DFT results

Q: What does mBEEF give for Sc$_{2}$ZrIn (No. 123) ((001) plane strained biaxially by +2%)?
A: The volume per atom is 23.3 Å^3/atom.

Q: What does HISS+SOC give for RbScIn$_{2}$I$_{6}$ (No. 146) (in the unit cell of RbYIn$_{2}$I$_{6}$)?
A: The theoretical E$_{g}$ (direct) is 3.058 eV.

Q: What does SCAN+rVV10 give for CsNaCdS$_{2}$ (No. 119)?
A: The effective mass of electrons is 0.27 m_0.

Task: estimate the PBEsol result for CsNaZrF6 (P312).
Answer: isotropic aggregate V$_{S}$ 1.575 km s⁻¹ and elastic Debye temperature θ$_{D}$ 190.9 K

Task: estimate the r2SCAN result for Ba$_{2}$Au (No. 166) (remark: doubtful: two programs disagree under PBEsol).
Answer: formation energy -0.56 eV/atom

Task: estimate the r2SCAN result for Co$_{2}$Si$_{3}$ (No. 164).
Answer: D(E) averaged from about 0.2 eV below to about 0.2 eV above E$_{F}$ 0.294 states/eV per atom, intraband plasma frequency ω$_{p}$ (isotropic average) 3.203 eV, ω$_{p}$ (basal plane) 3.249 eV, intraband plasma frequency ω$_{p}$ (E ∥ c) 3.108 eV, ρ × λ (directional average) 22.18 10⁻¹⁶ Ω m² and resistivity–mean free path product in the basal plane 22.70 10⁻¹⁶ Ω m²

Q: What does PBEsol give for Cs3RbSr2Ca2As4 (Fmm2)?
A: The formation energy is -0.83 eV/atom.

Q: What does r²SCAN+D3(BJ) give for Hf$_{2}$ZrS$_{4}$Te$_{2}$ (No. 156) (pressurized to 4 GPa)?
A: The lowest optical-branch frequency at the BZ center (negative for an imaginary mode) is 28.34 1/cm.

Task: estimate the PBEsol result for TiCu$_{2}$Sn (No. 123).
Answer: resistivity–mean free path product in the basal plane 12.07 10⁻¹⁶ Ω m² and ρ$_{0}$ × λ (∥ c) 8.595 10⁻¹⁶ Ω m²

Q: What does MACE-MPA-0 (machine-learned potential) give for Rh$_{3}$Pd$_{3}$Zn$_{3}$InGa$_{2}$ (No. 35) (pressurized to 8 GPa)?
A: The volume per atom is 14.1 Å^3/atom.

Task: estimate the OFR2 result for Hf$_{3}$Sb$_{2}$ (No. 166).
Answer: D(E) averaged from about 0.2 eV below to about 0.2 eV above E$_{F}$ 0.740 states/eV per atom

Task: estimate the M08-SO result for NS$_{2}$O (No. 2).
Answer: theoretical E$_{g}$ 5.56 eV

Task: estimate the HSE06+BSE result for BeC2 (P42/mnm).
Answer: real part of the complex refractive index at 589 nm with excitonic effects 2.674

Task: estimate the HSE06 result for dibismuth tetroxide (BiO$_{2}$) (No. 15) (remark: doubtful: this method may have relaxed the cell to another structure than the given one).
Answer: theoretical E$_{g}$ (direct) 2.344 eV
Measurements on it find an optical gap of 2.0 eV (monoclinic, powder, UV-Vis diffuse reflectance).

Q: What does HSE06 give for Cs4H4TeSSe2 (Cm) (remark: doubtful: it relaxed to a cell whose proportions differ from the given one's by over 8%)?
A: The theoretical E$_{g}$ is 3.59 eV.

Task: estimate the MACE-MPA-0 (machine-learned potential) result for In$_{3}$AlPAs$_{3}$ (No. 160) (under uniaxial strain of +3% in the [1-100] direction).
Answer: energy difference ΔE with respect to the unstrained lattice 5.087 meV atom⁻¹ and applied uniaxial stress (σ > 0 for tension) 2.028 GPa